Simulation summary

Calculations on Sr2MgZrO5 (Ima2) with DFT (r2SCAN) yield a density of 4.64 g/cm3, a decomposition energy ΔEd (compound minus competing phases) of 64 meV atom⁻¹ and a cohesive energy Ec of 6.05 eV/atom.
Calculations on Sb (I-43d) with DFT (PBE) yield a density of 7.18 g/cm3, a decomposition energy ΔEd (compound minus competing phases) of 193 meV atom⁻¹, a cohesive energy Ec of 2.50 eV/atom and a density of states at the Fermi level of 0.52 per eV per atom. Measurements on Sb (R-3m) find a density of 6.69 g/cm³ (300 K) and a cohesive energy of 2.74 eV per atom (0 K).
With hybrid DFT (HSE06), we obtain for NaSr2GdTe4 (I4/mmm) a density of 5.09 g/cm3.
Calculations on Na2Cr2O7 (P-31m) with DFT (PBE) yield a density of 2.23 g/cm3 and a cohesive energy Ec of 4.82 eV/atom. Experiment gives Na2Cr2O7 (P-1) a density of 2.52 g/cm³ (286 K) and a cohesive energy of 4730.6 kJ/mol, or 4.4572 eV per atom (enthalpy of atomisation at 298 K).
With DFT (r2SCAN), we obtain for Ruddlesden-Popper Sr2HfO4 a density of 6.51 g/cm3, a decomposition energy ΔEd (compound minus competing phases) of 25 meV atom⁻¹ and a cohesive energy Ec of 6.48 eV/atom.
With DFT (r2SCAN), we obtain for Sr3MnFeO7 (I4mm) a density of 5.52 g/cm3, a decomposition energy ΔEd (compound minus competing phases) of 12 meV atom⁻¹, a cohesive energy Ec of 5.32 eV/atom and a density of states at the Fermi level of 0.09 per eV per atom.
Calculations on (AsCl3)(AsF3) (Pmn21) with r²SCAN+rVV10 yield a density of 2.96 g/cm3, a decomposition energy ΔEd (compound minus competing phases) of 23 meV atom⁻¹ and a cohesive energy Ec of 3.17 eV/atom.
Calculations on RbFeO2 (Pna21) with r²SCAN+U yield a density of 4.20 g/cm3.
With r²SCAN+U, we obtain for BaV2Cl6 (P-31m) a density of 3.04 g/cm3.
Calculations on Y2BeO4 (Pnma) with DFT (r2SCAN) yield a density of 4.68 g/cm3, a decomposition energy ΔEd (compound minus competing phases) of 84 meV atom⁻¹ and a cohesive energy Ec of 6.88 eV/atom.
Calculations on VCuB (Pnma) (without spin polarization) with DFT (r2SCAN) yield a density of 7.07 g/cm3, a cohesive energy Ec of 5.17 eV/atom and a density of states at the Fermi level of 0.62 per eV per atom.
With r²SCAN+U, we obtain for MnMo2O4 (Fd-3m) a density of 5.87 g/cm3 and a decomposition energy ΔEd (compound minus competing phases) of -39 meV atom⁻¹.